Computed values

gadolinium-doped wurtzite AlN (33.3% of cation sites), (0001) film, εxx = εyy = -2%, single SQS cell (Al32Gd16N48) / LDA (remark: the same calculation in r2SCAN+rVV10 missed its lab check) / piezoelectric coupling coefficient kt^2: 6.4 %
gas-phase reaction Pt(MeCp)Me3 + H2O → PtMe3(OH) + MeCpH / PBE0-D3(BJ) (remark: not checked against measurements; a structure keeps a stray imaginary mode) / ΔH_rxn at 298 K: 159.2 kJ mol⁻¹ / ΔS(298 K, 1 bar) for the reaction: 39 J/(mol K)
gaseous SiCl3(OAc), name: (acetato)trichlorosilane / ωB97X-D3(BJ) / r(Si-Cl) (center to ligand): 2.014 Å / minimum center–ligand bond length r(Si–O): 1.651 Å / maximum centre-to-ligand Si–O distance: 2.906 Å / θ_min(Cl–Si–Cl): 109 ° / maximum Cl-Si-Cl angle: 111 ° / smallest ∠(Cl–Si–O): 84 °
near-interface V_Si in the Si(001)/SiO2 system, interface model 3, Δz = 4.8 Å into Si from interface 2, site with coordination 4 (all Si) / HISS (remark: one site in one model; a nearby site is lower; a lower state of another sort isn't counted; not converged with the cell's size; the same calculation in HSE06 missed its lab check) / Et − Ev (+1/0), Si: 0.26 eV
amorphous Si3N4 with 4.3 NH2 and 4.3 NH per nm², reaction [C5H7O2]* + Hf(MeCp)2Me(OMe) → Me* + [C5H7O2]Hf(MeCp)2(OMe) (Hf(MeCp)2Me(OMe) = methoxo(methyl)bis(methylcyclopentadienyl)hafnium) at a full inhibitor layer of acetylacetone (enol) (bound by Hacac + NH2* → C5H7O2* + NH3; 3.4 per nm²), less one molecule per cell,, 1.16 nm² cell / optB88-vdW//r2SCAN+rVV10 (remark: not checked against measurements; its edge-sharing tetrahedra may be unusually reactive; one patch of a glass that a learned potential made; the slab has a lower form) / adsorbed-product state energy with respect to the isolated reactants: -1.91 eV / reaction energy to the fully separated products, referenced to the separated reactants: -0.56 eV
a-WO3 with 4.1 OH/nm² (W native oxide model), trimethoxy(propyl)silane adsorbed, lateral cell area 1.46 nm², under 10 Pa of gas / transition-state theory on r2SCAN+rVV10 (remark: not checked against measurements; one patch of a glass that a learned potential made) / log10 θ_mol,eq (fractional, non-reactive) at 250 °C: -4.5
Si-Ge bond breaking by HF2⁻(aq) in SiGe modeled as a SiH2(OH)-Ge(GeH3)3 cluster, explicit solvation by 3 further H2O, 1 mol dm⁻³ etchant, by an associative mechanism / ωB97M-V/SMD//B3LYP-D4 (remark: this method missed its lab check; ωB97M-V's barriers for Ge and SiGe are far above those from measured etch rates) / effective activation Gibbs energy at 25 °C (maximum rise above the lowest preceding minimum, reactants included): 50.9 kJ mol⁻¹ / per-bond log10 TST rate (rate in s⁻¹) for 1 M etchant at T = 25 °C: 3.9 / Eyring log(k2/M⁻¹ s⁻¹) per bond at 25 °C and infinite dilution: 3.9
Si2N2O [Cmc21], F on O's site next to interstitial H, charge -1, spin 1/2, about Cs symmetry, nucleus: F with 2 Si at 1.90 to 1.94 Å, part of the defect, 1.9 Å from the atom with the most spin / r2SCAN on HSE06 geometries (remark: this charge is never the stable one) / net unpaired spin inside the atomic Voronoi polyhedron: 0.075 electrons
HfO2 (hafnia) [P21/c], baddeleyite-type, a < b < c setting, β = 100°, isotropic in-plane tensile strain in (010), stress-free along the normal / HSE06 on r2SCAN geometries (remark: past the first instability in r2SCAN; on a coarse k-mesh that may miss the band edges) / band gap at the r2SCAN maximum stress: 6.01 eV
the gas-phase reaction RhI3 + NH3 → RhI2(NH2) + HI / ωB97M(2)//PBE0-D3(BJ) (remark: not checked against measurements; the saddle lies below the separated products; the barrier from the reactants' complex may be much higher) / one-step barrier height in enthalpy at 298 K with respect to the free reactants: 63.6 kJ mol⁻¹
Si(111) surface with each topmost Si atom bonded to one H atom, etch step (*Si)SiH(OH)2 + HF(g) → *SiH + SiHF(OH)2(g) (HF breaking the last Si-Si back bond), 1.15 nm² surface cell / HSE06-D3(BJ)//r2SCAN+rVV10 (remark: r2SCAN+rVV10 missed its lab check on barriers) / activation energy Ea with respect to the adsorbed reactant state: 1.68 eV / transition-state energy minus the sum of the isolated reactant energies: 1.24 eV / backward barrier from the surface-bound products: 2.64 eV
GaN (gallium(III) nitride), silicon replacing nitrogen (SiN), spin magnetic moments of 2 and 1 μB in charge states +1 and 0, respectively / HSE06 + one-dimensional multiphonon theory (remark: one charge is never the lowest (negative U); the same atoms are lower as another defect; from an extrapolated curve; other routes probably dominate; such values missed their lab check badly, and real capture can be far faster) / direct multiphonon-emission cross section for conduction-band electron capture at 300 K, q = +1: 2e-24 cm² / direct multiphonon-emission cross section for conduction-band electron capture at 450 K, q = +1: 1.8e-23 cm² / direct multiphonon electron capture coefficient at 300 K for the defect in charge state +1: 5.3e-17 cm³/s / Eσ for electron capture near 300 K, initial charge state q = +1: 0.11 eV